DFT results

We ran ωB97X-D3(BJ) on gaseous Mg(NH2)(OiPr)⁻ (doublet, anion of: amido(isopropoxo)magnesium) and found that its magnesium–nitrogen distance is 1.951 Å, its magnesium–oxygen distance is 1.870 Å and its bond angle ∠(N–Mg–O) is 122 °. When gaseous Mg(acnac)2 (acnac: 4-methylamino-3-penten-2-onato) is calculated with PBE0-D3(BJ), the d(Mg-N), centre to ligand is 2.045 Å, the d(Mg-O), centre to ligand is 1.925 Å, the IAO charge on the central Mg is 1.63 e and the net atomic charge of the central magnesium atom by Bader partitioning is 1.74 e. When gaseous Mg(NHMe)2 is calculated with PBE0-D3(BJ), the d(Mg-N), centre to ligand is 1.890 Å, the IAO charge on the central Mg is 1.62 e and the net atomic charge of the central magnesium atom by Bader partitioning is 1.69 e. We ran ωB97X-D3(BJ) on gaseous Mg(NMe2)(OH) (name: (dimethylamido)(hydroxo)magnesium) and found that its magnesium–nitrogen distance is 1.891 Å, its magnesium–oxygen distance is 1.767 Å and its bond angle ∠(N–Mg–O) is 179 °. When gaseous Mg(iPr-amd)2 (name: bis(N,N'-diisopropylacetamidinato)magnesium) is calculated with ωB97X-D3(BJ), the distance from central Mg to ligand N is 2.050 Å, the smallest angle subtended at magnesium by two bonded nitrogen atoms is 66 ° and the largest angle subtended at Mg by two N atoms is 135 °. When gaseous Mg(hmds)2 (hmds: bis(trimethylsilyl)amido) is calculated with PBE0-D3(BJ), the d(Mg-N), centre to ligand is 1.919 Å, the IAO charge on the central Mg is 1.64 e and the net atomic charge of the central magnesium atom by Bader partitioning is 1.71 e. We ran ωB97X-D3(BJ) on gaseous Mg(NEt2)(OH)⁺ (doublet, cation of: (diethylamido)(hydroxo)magnesium) and found that its magnesium–nitrogen distance is 2.041 Å, its magnesium–oxygen distance is 1.730 Å and its bond angle ∠(N–Mg–O) is 175 °. We ran PBE0-D3(BJ) on gaseous Mg(nacnac)2 (nacnac: N,N'-dimethyl-2,4-pentanediiminato) and found that its d(Mg-N), centre to ligand is 2.027 Å, its IAO charge on the central Mg is 1.59 e and its net atomic charge of the central magnesium atom by Bader partitioning is 1.71 e. When gaseous Mg(NH2) (name: amidomagnesium) is calculated with ωB97X-D3(BJ), the magnesium–nitrogen distance is 1.900 Å.